DFT results

BiAlSb2Te6 in R3m, +2.4% (0001) biaxial strain, out-of-plane dimension fixed
functional: r2SCAN+D3(BJ)
mean nearest-neighbour (NN) spacing: 2.996 angstrom
smallest first-neighbour distance of aluminum: 2.807 angstrom
longest Al–neighbour distance in the first coordination sphere: 3.040 angstrom

GaB5N5P in P3m1
functional: PET-OMat-S (machine-learned potential)
remark: doubtful: it includes the strain energy of another functional's geometry
enthalpy of formation: -0.34 eV per atom